Computed values

r2SCAN gives AlZr3N5 in Cmcm a theoretical density of 6.00 g/cc, a signed distance to the hull of all other phases (positive above) of 120 meV per atom and a cohesive energy of 6.60 eV per atom.
r2SCAN gives Ba4TiIr2O12 in P63mc a theoretical density of 7.01 g/cc, a signed distance to the hull of all other phases (positive above) of 38 meV per atom and a cohesive energy of 5.49 eV per atom.
r2SCAN gives Al2Ge3N4 in P21/m a theoretical density of 4.60 g/cc, a signed distance to the hull of all other phases (positive above) of 131 meV per atom and a cohesive energy of 4.88 eV per atom.
r2SCAN+rVV10 predicts that TiMoSe2S2 in P3m1 has a theoretical density of 5.02 g/cc, a signed distance to the hull of all other phases (positive above) of 23 meV per atom, a cohesive energy of 4.87 eV per atom and a total DOS at the Fermi energy of 0.15 per eV per atom.
r2SCAN+rVV10 predicts that Sn2(PO4)Cl in Cmcm has a theoretical density of 4.39 g/cc, a signed distance to the hull of all other phases (positive above) of -12 meV per atom and a cohesive energy of 4.79 eV per atom.
r2SCAN predicts that KCaRu4P4 in P4/mmm has a theoretical density of 5.57 g/cc, a cohesive energy of 5.07 eV per atom and a total DOS at the Fermi energy of 0.275 per eV per atom.
r2SCAN+rVV10 gives CaSn3Ta2O12 in P2/c a theoretical density of 7.25 g/cc and a cohesive energy of 6.15 eV per atom.
r2SCAN+rVV10 predicts that Zn3AlSb3 in P42/nmc has a theoretical density of 5.38 g/cc, a signed distance to the hull of all other phases (positive above) of 59 meV per atom, a cohesive energy of 2.49 eV per atom and a total DOS at the Fermi energy of 0.04 per eV per atom.
r2SCAN predicts that MgBeAl4Si2N8 in Pm has a theoretical density of 3.23 g/cc and a cohesive energy of 5.70 eV per atom.
r2SCAN predicts that V6C5 in P3112 has a theoretical density of 5.69 g/cc, a signed distance to the hull of all other phases (positive above) of -25 meV per atom, a cohesive energy of 6.67 eV per atom and a total DOS at the Fermi energy of 0.51 per eV per atom.
r2SCAN+rVV10 predicts that CoGaSb2 in Cmce has a theoretical density of 7.90 g/cc, a signed distance to the hull of all other phases (positive above) of 245 meV per atom, a cohesive energy of 3.34 eV per atom and a total DOS at the Fermi energy of 0.56 per eV per atom.
r2SCAN predicts that Y3Rh2Ge in Cmcm has a theoretical density of 6.93 g/cc, a signed distance to the hull of all other phases (positive above) of 80 meV per atom, a cohesive energy of 5.38 eV per atom and a total DOS at the Fermi energy of 0.45 per eV per atom.
r2SCAN gives Sc3O4 in P-3 a theoretical density of 3.83 g/cc, a signed distance to the hull of all other phases (positive above) of 72 meV per atom, a cohesive energy of 6.95 eV per atom and a total DOS at the Fermi energy of 0.06 per eV per atom.
r2SCAN+rVV10 predicts that In2SiSe5 in Pc has a theoretical density of 4.82 g/cc, a signed distance to the hull of all other phases (positive above) of 9 meV per atom and a cohesive energy of 3.55 eV per atom.
r2SCAN+rVV10 gives α-Bi2O2(SeO3) in Aem2 (without spin polarization) a theoretical density of 7.61 g/cc and a cohesive energy of 4.01 eV per atom.
r2SCAN+rVV10 gives Ni3RuSb3 in P21/m a theoretical density of 9.23 g/cc, a signed distance to the hull of all other phases (positive above) of 44 meV per atom, a cohesive energy of 4.45 eV per atom and a total DOS at the Fermi energy of 0.50 per eV per atom.
r2SCAN gives FeGaGe2 in R-3m a theoretical density of 5.99 g/cc, a signed distance to the hull of all other phases (positive above) of 83 meV per atom, a cohesive energy of 3.79 eV per atom and a total DOS at the Fermi energy of 0.22 per eV per atom.
r2SCAN+U predicts that Rb3NaFe12O20 in F23 has a theoretical density of 3.69 g/cc.
r2SCAN predicts that Sr3WTe5 in Pm has a theoretical density of 5.80 g/cc, a signed distance to the hull of all other phases (positive above) of 34 meV per atom, a cohesive energy of 4.11 eV per atom and a total DOS at the Fermi energy of 0.07 per eV per atom.
r2SCAN gives Sr4Tc5O15 in R-3m a theoretical density of 5.98 g/cc, a signed distance to the hull of all other phases (positive above) of 27 meV per atom, a cohesive energy of 5.64 eV per atom and a total DOS at the Fermi energy of 0.35 per eV per atom.
rev-vdW-DF2 gives InAlS2 in I-4m2 a theoretical density of 3.77 g/cc and a signed distance to the hull of all other phases (positive above) of 89 meV per atom.
r2SCAN+rVV10 predicts that Mg2Cr2S5 in C2/m has a theoretical density of 3.24 g/cc, a signed distance to the hull of all other phases (positive above) of 54 meV per atom and a cohesive energy of 4.24 eV per atom.
r2SCAN+U gives CuFeInO4 in P21/m a theoretical density of 6.04 g/cc.
r2SCAN gives Ni2CuC2 in R-3m a theoretical density of 5.84 g/cc, a signed distance to the hull of all other phases (positive above) of 294 meV per atom, a cohesive energy of 5.39 eV per atom and a total DOS at the Fermi energy of 0.38 per eV per atom.
r2SCAN predicts that Ba2YbF6 in Cmce has a theoretical density of 5.78 g/cc, a signed distance to the hull of all other phases (positive above) of 69 meV per atom and a cohesive energy of 5.33 eV per atom.
r2SCAN gives Ti10NbW2MoN14 in P1 a theoretical density of 7.50 g/cc, a signed distance to the hull of all other phases (positive above) of 94 meV per atom, a cohesive energy of 6.56 eV per atom and a total DOS at the Fermi energy of 0.37 per eV per atom.
r2SCAN predicts that FeS in C2/c has a theoretical density of 4.91 g/cc, a signed distance to the hull of all other phases (positive above) of 80 meV per atom and a cohesive energy of 4.28 eV per atom. When FeS (NiAs type, P63/mmc) is measured, the cohesive energy is 4.14 eV per atom. When FeS (phase not stated) is measured, the density is 4.8 g/cm³ (298 K).
r2SCAN+rVV10 gives PdC in Cmcm a theoretical density of 8.25 g/cc, a signed distance to the hull of all other phases (positive above) of 612 meV per atom, a cohesive energy of 5.47 eV per atom and a total DOS at the Fermi energy of 0.39 per eV per atom.
r2SCAN+rVV10 gives SnMoO3 in R3m a theoretical density of 6.16 g/cc, a signed distance to the hull of all other phases (positive above) of 167 meV per atom, a cohesive energy of 5.32 eV per atom and a total DOS at the Fermi energy of 0.31 per eV per atom.
r2SCAN+rVV10 predicts that AgAsSe3 in C2 has a theoretical density of 5.12 g/cc, a signed distance to the hull of all other phases (positive above) of 38 meV per atom and a cohesive energy of 2.95 eV per atom.
r2SCAN predicts that Sc2TiAl in Cmcm has a theoretical density of 3.39 g/cc, a signed distance to the hull of all other phases (positive above) of 43 meV per atom, a cohesive energy of 4.34 eV per atom and a total DOS at the Fermi energy of 0.71 per eV per atom.
r2SCAN predicts that LiTcN2 in R3m has a theoretical density of 6.09 g/cc and a cohesive energy of 4.94 eV per atom.